- SnHfO₃ (space group R-3): G0W0 with the Bethe-Salpeter equation (from r2SCAN) lowest zero-momentum exciton energy EX (G0W0/BSE) 4.65 eV, calculated binding energy of the exciton associated with the optical gap 0.61 eV